DFT results

WMoTe₂Se₂ [P3m1] was studied in HSE06, where its theoretical least direct gap equals 0.64 eV, its theoretical band gap with spin-orbit coupling equals 0.33 eV and its theoretical least direct gap with spin-orbit coupling equals 0.33 eV.
Ca₂PtIn [Amm2] was studied in r2SCAN, where its mean Bader basin volume (Ca) equals 15.7 Å³, its mean Bader basin volume (Pt) equals 39.5 Å³ and its mean Bader basin volume (In) equals 36.3 Å³.
Within r2SCAN, EuAg₄In₈ [I4/mmm] is found to have a field gradient Vzz (Ag) of -1.75 ×10²¹ V/m² and a field gradient's asymmetry (Ag) of 0.37.
Within r²SCAN+rVV10, Rb₃AcNp₂Te₆ [C2/m] is found to have a net moment of 0.67 μB per atom.
C₁₂H₂₀N₄O₁₂P₄ [P1̄] was studied in r²SCAN+rVV10, where its mean electron mass equals 11.00 electron masses.
Sc(SeO₃)Br [Pnma] was studied in r2SCAN, where its hole mass (along a) equals 3.5 m_e, its hole mass (along c) equals 4.9 m_e and its hole mass (along b) equals 5.1 m_e.
PtTi₃Se₆ [R3̄] was studied in r2SCAN, where its field gradient Vzz (Se) equals 16.0 ×10²¹ V/m² and its field gradient's asymmetry (Se) equals 0.02.
Within r²SCAN+rVV10, K₃Y₂InS₆ [C2/m] is found to have a hole mass (along a) of 1.1 m_e, a hole mass (along b) of 1.2 m_e and a hole mass (normal to the ab plane) of 4.5 m_e.
ScMn3Si2 [P6/mmm] was studied in r2SCAN, where its mean Bader basin volume (Sc) equals 11.7 Å³, its mean Bader basin volume (Mn) equals 14.2 Å³ and its mean Bader basin volume (Si) equals 17.0 Å³.
Within r2SCAN, YScZr₂ [Amm2] is found to have a permittivity at 633 nm (ε1) of 3.0 and a permittivity at 633 nm (ε2) of 31.
Within r2SCAN, Nb2W3Mo [Cmmm] is found to have an interband ε2 (0.5 eV) of 30, an interband ε2 (0.75 eV) of 31, an interband ε2 (1 eV) of 29, an interband ε2 (1.25 eV) of 32, an interband ε2 (1.5 eV) of 30 and an interband ε2 (2 eV) of 22.
Within r2SCAN, SrHfO₃ [R3̄] is found to have an energy of formation of -3.57 eV per atom. Experiment gives SrHfO3 (monoclinic) a formation enthalpy of -1783.6 kJ/mol (298 K).